Simulation summary

Formula & Symmetry & Method & Net moment [μB per atom] \\
\hline
Ba$_{5}$Ac$_{2}$Nb$_{16}$O$_{40}$ & Pm & r2SCAN meta-GGA & 0.00 \\
ScSe$_{2}$S & Cmcm & vdW-DF3-opt2 & 0.00 \\
NiScO3 & R3 & r2SCAN+U & 0.20 \\
LiLaSn$_{2}$ & Cmcm & r2SCAN meta-GGA & 0.00 \\
TiBeP2 & P3m1 & r2SCAN meta-GGA & 0.00 \\
SrAs & P-6m2 & r2SCAN+rVV10 & 0.00 \\
NaBi$_{3}$Te$_{2}$ & P$\bar{3}$m1 & r2SCAN meta-GGA & 0.00 \\
Ba2NiTiO5 & P4/mmm & r2SCAN+rVV10 & 0.00 \\
Ca$_{2}$Pd$_{2}$Ag & Immm & r2SCAN meta-GGA & 0.00 \\
Ba$_{2}$CuRhN$_{2}$ & Pmmm & r2SCAN meta-GGA & 0.00 \\
CaAl2O(BO3)2 & R32 & r2SCAN+rVV10 & 0.00 \\
LuAcCd$_{2}$ & Fm$\bar{3}$m & DFT (PBE) & 0.00 \\
2H-tungsten disulphide & P6$_{3}$/mmc & rev-vdW-DF2 & 0.00 \\
LiBeGe & P4/nmm & r2SCAN meta-GGA & 0.00 \\
RbSbClF5 & Cmcm & r2SCAN meta-GGA & 0.00 \\
NaPdH & P-6m2 & r2SCAN meta-GGA & 0.00 \\